{"formula": "SnSiO4", "sg": "Cc", "xc": "DFT-PBEsol", "formation energy [eV/atom]": -2.10}
{"formula": "RuRh", "sg": "#221", "xc": "DFT-PBEsol", "remark": "doubtful", "net magnetic moment μ [Bohr magnetons per atom]": 0.27}
{"formula": "Cs2SnClI5", "sg": "#107", "case": "at 1 GPa", "xc": "DFT-PBE", "atomic volume [Å³ per atom]": 42.4}
{"formula": "ZnB4Sn", "sg": "#47", "xc": "rev-vdW-DF2", "theoretical band gap [eV]": 0.00}
{"formula": "LiNbS3", "sg": "#161", "xc": "optB86b-vdW", "harmonic mean of the directional hole effective masses [m_e]": 0.810}
{"formula": "Cs3Cl2Br", "sg": "#71", "xc": "DFT-PBEsol", "Θ_D (elastic) [K]": 126.8}
{"formula": "As2S3", "sg": "#2", "case": "-2.25% strain along the [100] axis, no transverse cell relaxation", "xc": "PBE+D3(BJ)", "harmonic mean of the directional hole effective masses [m_e]": 1.252, "ΔE vs. the undeformed cell [meV/atom]": 1.970, "σ (uniaxial, tension positive) [GPa]": -1.161}
{"formula": "chalcopyrite LiInTe2", "sg": "#122", "xc": "r²SCAN+D3(BJ)", "theoretical band gap [eV]": 1.98, "measured": "band gap = 1.46 eV (chalcopyrite)"}
{"formula": "ordered AlP0.5As0.5", "sg": "#160", "case": "(0001) in-plane biaxial strain of +4.5%", "xc": "RPBE", "theoretical smallest direct gap [eV]": 1.318}
{"formula": "ordered Hf0.5Ti0.5C", "sg": "#166", "xc": "DFT (r2SCAN)", "D(E) averaged from about 0.2 eV below to about 0.2 eV above E_F [states/eV per atom]": 0.127}
{"formula": "Ba2SrHf3O9", "sg": "#123", "xc": "PW91", "formation energy [eV/atom]": -3.53}
{"formula": "GaAl2As3", "sg": "#156", "case": "in the unit cell of GaAl2P3", "xc": "PET-MAD-S 1.6 (machine-learned potential)", "remark": "without LO-TO splitting", "top zone-centre optical mode [1/cm]": 429}
{"formula": "SnSiS2Se2", "case": "sheet, +6% biaxial strain in its plane", "xc": "DFT (LDA)", "remark": "doubtful", "ionization potential (IP) [eV]": 6.76}
{"formula": "HfSn3S7Se", "sg": "#6", "xc": "SevenNet-0+D3(BJ) (machine-learned potential)", "atomic volume [Å³ per atom]": 22.3}
{"formula": "Sn2Ge2SeTe3", "sg": "Pm", "case": "-0.5% biaxial strain in the (001) plane", "xc": "GW (G0W0 from PBE)", "theoretical smallest direct gap [eV]": 0.733}
{"formula": "Ba2ZrTiO6", "sg": "#225", "xc": "DFT (r2SCAN)", "remark": "doubtful: it includes the strain energy of another functional's geometry", "energy difference ΔE with respect to the P4mm phase [meV/atom]": -1.97}
{"formula": "MgZn4O5", "sg": "I-4m2", "case": "-4.5% biaxial strain in the (100) plane", "xc": "DFT-PBE", "harmonic mean of the directional hole effective masses [m_e]": 0.667, "ΔE vs. the undeformed cell [meV/atom]": 32.04, "direction-averaged in-plane stress σ_ip (positive for tension) [GPa]": -8.840}
{"formula": "ordered Zn0.75Hg0.25Se", "sg": "#6", "xc": "HSE06+D3(BJ)", "theoretical smallest direct gap [eV]": 1.583}
{"formula": "Ba2YInSe5", "sg": "Cmc21", "xc": "DFT (LDA)", "harmonic mean of the directional hole effective masses [m_e]": 0.438}
{"formula": "CeB6", "sg": "#221", "case": "ε_[111] = +1%, uniaxial", "xc": "SevenNet-l3i5 (machine-learned potential)", "wavenumber of the lowest-lying optical phonon at the Brillouin zone centre (negative if imaginary) [1/cm]": 137.6}
{"formula": "ordered Zr0.4Ti0.6N", "sg": "#12", "case": "ε_[001] = +3%, uniaxial", "xc": "PET-OMAD-S (machine-learned potential)", "ΔE vs. the undeformed cell [meV/atom]": 7.832, "σ (uniaxial, tension positive) [GPa]": 8.119}
{"formula": "RuPdNi2Si4", "sg": "#6", "xc": "SevenNet-l3i5 (machine-learned potential)", "remark": "doubtful: it relaxed to a cell whose proportions differ from the given one's by over 8%", "formation energy [eV/atom]": -0.55}
{"formula": "ordered TiSi0.75Ge0.25", "sg": "#69", "case": "ε_[001] = +2.4%, uniaxial", "xc": "DFT (r2SCAN)", "D(E) averaged from about 0.2 eV below to about 0.2 eV above E_F [states/eV per atom]": 0.565, "ΔE vs. the undeformed cell [meV/atom]": 1.390, "σ (uniaxial, tension positive) [GPa]": 1.526}
{"formula": "Ta5NbN6", "sg": "Cm", "case": "at 10 GPa", "xc": "DFT-PBE", "D(E) averaged from about 0.4 eV below to about 0.4 eV above E_F [states/eV per atom]": 0.110}